Simulation summary

When a C dangling bond with three Si neighbors and an added S atom near the polar 4H-SiC/SiO2 interface (4H-SiC(000-1) C-face/SiO2, interface no. 2, 1.0 Å on the semiconductor side) is calculated with DFT-HSE06 (remark: one site in one model), the total spin magnetic moment (q = -1) is 0.00 μB, the length of the shortest bond formed by the S atom, with C, charge state -1 is 1.820 Å and the intrinsic atomic orbital charge, S atom, q = -1 is -0.28 e.
We ran DFT-HSE06 on Hf_Al point defect close to the interface of amorphous HfO2 on amorphous Al2O3 (site in the amorphous Al2O3 film, 0.4 Å off interface 1, CN = 5 (O)) (remark: one site in one model) and found that its total spin magnetic moment (q = +1) is 0.00 μB, its length of the shortest bond formed by the Hf atom, with O, charge state +1 is 2.004 Å and its intrinsic atomic orbital charge, Hf atom, q = +1 is 1.55 e.
When an As vacancy near the interface of pseudomorphic In0.5Al0.5As on In0.5Ga0.5As(001) (9.5 Å into the In0.5Ga0.5As from interface 2, at a site bonded to 2 Ga + 2 In) is calculated with DFT-HSE06 (remark: one site in one model), the total spin magnetic moment (q = +2) is 1 μB, the minimum In–In distance across the vacancy (q = +2) is 3.87 Å and the Hirshfeld spin population of the most spin-polarized atom, In, charge state +2 is 0.24 μB.
When an Zn atom on the Ga site of a Ga dangling bond backed by three N, near the interface of SiO2 on the polar faces of GaN (0.7 Å from the SiO2/Ga-face GaN(0001) interface (interface 1), on the GaN side) is calculated with DFT-HSE06 (remark: one site in one model), the total spin magnetic moment (q = 0) is 0.00 μB, the length of the shortest bond formed by the Zn atom, with N, charge state 0 is 1.943 Å and the intrinsic atomic orbital charge, Zn atom, q = 0 is 1.48 e.
We ran DFT-HSE06 on an P atom on the Si site of a Si dangling bond backed by three N, near the interface of Si3N4 on the polar faces of Al0.25Ga0.75N (amorphous Si3N4 on Al0.25Ga0.75N(000-1) (N face), interface no. 2, 5.1 Å from the interface into the Si3N4) (remark: one site in one model) and found that its total spin magnetic moment (q = -2) is 0.00 μB, its length of the shortest bond formed by the P atom, with N, charge state -2 is 1.735 Å and its intrinsic atomic orbital charge, P atom, q = -2 is 0.36 e.
When an As vacancy near the interface of Al2O3 on In0.5Ga0.5As(110) (0.6 Å into the In0.5Ga0.5As from interface 1, the upper (110) face of In0.5Ga0.5As against Al2O3, at a site bonded to 1 Al + 2 Ga + 1 In) is calculated with DFT-HSE06 (remark: one site in one model), the total spin magnetic moment (q = +3) is 0.00 μB and the shortest Ga-In distance across the vacancy in charge state +3 is 4.53 Å.
When substitutional C on an O site with added F near the amorphous SiO2/amorphous InGaZnO4 interface (at a depth of 1.7 Å in amorphous InGaZnO4 from interface 1) is calculated with DFT-HSE06 (remark: one site in one model), the total spin magnetic moment (q = +2) is 1 μB and the Hirshfeld spin population of the most spin-polarized atom, C, charge state +2 is 0.45 μB.
When an As vacancy near the HfO2/In-terminated InAs(001) interface (interface 1, upper (001) surface of InAs, cation-terminated, adjoining HfO2: site 5.0 Å within InAs, bonded to 4 In) is calculated with DFT-HSE06 (remark: one site in one model), the total spin magnetic moment (q = +1) is 0.00 μB and the minimum In–In distance across the vacancy (q = +1) is 3.13 Å.
When an As vacancy near the Al2O3/In-terminated InAs(001) interface (8.2 Å into the InAs from interface 2, the lower cation-terminated (001) face of InAs against Al2O3, at a site bonded to 4 In) is calculated with DFT-HSE06 (remark: one site in one model; a charge may be bound only by the small cell), the total spin magnetic moment (q = -2) is 1 μB, the minimum In–In distance across the vacancy (q = -2) is 3.02 Å and the Hirshfeld spin population of the most spin-polarized atom, In, charge state -2 is 0.16 μB.
When one H atom interacting with a free-standing 1H-WSe2 monolayer containing one V_Se on its top face (at the saddle point for passage through the sheet) is calculated with RPBE-D3(0) on r2SCAN+rVV10 geometries (remark: the highest hop lies on one face, not in the crossing), the total magnetic moment is 1 μB.
We ran DFT-HSE06 on an interstitial H atom near the interface of an Al2O3 layer on Si(001) (interface 2, a-Al2O3 on the lower Si(001) face, 1.0 Å into the Al2O3, charge +1: bonded to 1 O, charge -1: bonded to 1 Si) (remark: one site in one model; its depth differs with its charge) and found that its total spin magnetic moment (q = -1) is 0.00 μB, its length of the shortest bond formed by the H atom, with Si, charge state -1 is 1.536 Å and its intrinsic atomic orbital charge, H atom, q = -1 is -0.20 e.
We ran DFT-HSE06 on an interstitial O atom near the interface of a Si4O5N2 layer on Si(001) (2.7 Å into amorphous Si4O5N2 from interface 1, bonded to 1 N + 1 Si at charge 0 and to 2 Si at charge -2) (remark: one site in one model) and found that its total spin magnetic moment (q = -1) is 1 μB, its length of the shortest bond formed by the O atom, with Si, charge state -1 is 1.587 Å, its intrinsic atomic orbital charge, O atom, q = -1 is -0.89 e and its Hirshfeld spin population of the most spin-polarized atom, N, charge state -1 is 0.67 μB.
We ran DFT-HSE06 on the nitrogen vacancy with an added hydrogen atom near the interface of Si3N4 deposited on the polar faces of GaN (1.4 Å from the Si3N4/Ga-face GaN(0001) interface (interface 1), on the GaN side) (remark: one site in one model; the passivant doesn't stay bonded at the defect; its depth differs with its charge) and found that its total spin magnetic moment (q = +4) is 0.00 μB, its length of the shortest bond formed by the H atom, with N, charge state +4 is 1.029 Å and its intrinsic atomic orbital charge, H atom, q = +4 is 0.32 e.
We ran DFT-HSE06 on an O vacancy plus F close to the interface between monoclinic-phase HfO2(001) and amorphous SiO2 (interface 2, 0.8 Å deep in the monoclinic HfO2) (remark: one site in one model) and found that its total spin magnetic moment (q = 0) is 1 μB, its length of the shortest bond formed by the F atom, with Hf, charge state 0 is 2.048 Å, its intrinsic atomic orbital charge, F atom, q = 0 is -0.44 e and its Hirshfeld spin population of the most spin-polarized atom, Hf, charge state 0 is 0.46 μB.
When an O vacancy with 2 N in place of 2 O beside it near the interface of amorphous Al2O3 on amorphous SiO2 (0.6 Å into the amorphous Al2O3 from interface 1) is calculated with DFT-HSE06 (remark: one site in one model; involves a charge at which two N have bonded as N2 or its anion; the defect moves or rebonds away from this site), the total spin magnetic moment (q = +3) is 1 μB and the Hirshfeld spin population of the most spin-polarized atom, N, charge state +3 is 0.58 μB.
We ran HSE06+D3(BJ) on interstitial O near the interface of amorphous SiO2 on monolayer MoS2 (0.2 Å into the monolayer MoS2 from interface 1, bonded to 1 S at charge 0, bonded to 1 S at charge -2) (remark: one site in one model) and found that its total spin magnetic moment (q = -2) is 0.00 μB, its length of the shortest bond formed by the O atom, with S, charge state -2 is 1.500 Å and its intrinsic atomic orbital charge, O atom, q = -2 is -0.89 e.